Simulation summary

cyclo-[C(CHCH2)CHCHCHCH] on Al-terminated Ni2Al3(10-11) by rev-vdW-DF2 -> adsorbate net charge from Bader charge analysis -2.13 e, adsorption-induced work function change at a coverage of one adsorbate per 1.21 nm² -0.16 eV, highest harmonic vibrational frequency of the adsorbate 3117 cm⁻¹
amorphous In-Ga-Zn oxide (In:Ga:Zn = 3:2:1), O atom (bonded to 2 Ga and 1 Zn at 1.82 to 1.99 Å), defect-free, quenched sample 8 by HSE06 on r2SCAN geometries (remark: such values missed their lab check; a learned potential made the glass) -> electric quadrupole coupling constant C_Q of the O-17 nucleus 5.44 MHz
bixbyite indium(III) oxide, F-vacancy pair (F_i–v_In), In site, CN = 6 (O), d_avg = 2.19 Å, M = 2 μB (q = 0), 1 μB (q = -1) by r²SCAN (remark: the same atoms are lower as another defect; one charge is never the lowest (negative U); this method missed its lab check) -> acceptor level (0/−1) above E_v 1.37 eV, acceptor level (0/−1) below E_c 0.30 eV
solid Lu(C2H12B2N)3(thf) (C2H12B2N has SMILES [BH3-][N+]([BH3-])(C)C), P21/c phase, molecular solid, 4 formula units in each primitive cell by r2SCAN+rVV10//rev-vdW-DF2 (remark: the same calculation in rev-vdW-DF2 missed its lab check on differences between like compounds) -> subl. enthalpy (298 K) 151.1 kJ/mol